DFT results

## CoPTe (P2$_{1}$/c, #14), (010) surface, 14.4 Å thick film
mBEEF results
ionization potential: 4.92 eV

## Ga$_{3}$AlP$_{2}$Sb$_{2}$ (R3m, #160), (11$\bar{2}$0) surface, 10.2 Å thick film
LDA results
ionization potential: 4.96 eV

## RbCaSb (P4/nmm), (100) surface, 8.0 Å film
LDA results
ionization potential: 3.12 eV

## InAl$_{3}$As$_{3}$Sb (R3m, #160), (11$\bar{2}$0) surface, 8.4 Å thick film
SCAN+rVV10 results
ionization potential: 5.30 eV

## zirconium titanium tin sulfide ZrTi$_{2}$Sn$_{2}$S$_{10}$ (C2/m, #12), 2D slab, 2L
SOGGA results
ionization potential: 6.30 eV

## SnGe$_{2}$Se$_{2}$Te (Cmc2$_{1}$, #36), (110) surface, 11.4 Å thick film
r2SCAN results
ionization potential: 4.61 eV

## Ca$_{2}$CdAsBi (Cmc2$_{1}$, #36), (110) surface, 8.6 Å thick film
N12 results
ionization potential: 2.79 eV

## CdBr2 (R-3m), sheet, 4 layers
HSE12s results
ionization potential: 8.21 eV

## SrPtH4 (Immm), (001) surface, 10.5 Å film
r2SCAN results
ionization potential: 6.19 eV

## BeO (P63/m), (0001) surface, 8.3 Å film
TASK results
ionization potential: 7.68 eV

## Ga5As2Sb3 (I-4m2), (100) surface, 8.4 Å film
r2SCAN+rVV10 results
ionization potential: 4.75 eV

## magnesium gallium telluride MgGa$_{2}$Te$_{4}$ (I$\bar{4}$2m, #121), (101) surface, 16.1 Å thick film
HSE06 results
ionization potential: 5.88 eV

## Sb4STe5 (Cm), sheet, 2 layers
rVV10 results
remark: doubtful
ionization potential: 4.79 eV

## Ba$_{3}$Se$_{2}$Po (P$\bar{3}$m1, #164), (10$\bar{1}$0) surface, 16.4 Å thick film
HISS+SOC results
ionization potential: 4.28 eV

## YAuO (P4/nmm), (100) surface, 9.5 Å film
HSE06 results
ionization potential: 3.77 eV

## SnTeS4 (Pmn21), sheet, 1 layer
r2SCAN+D3(BJ) results
ionization potential: 6.11 eV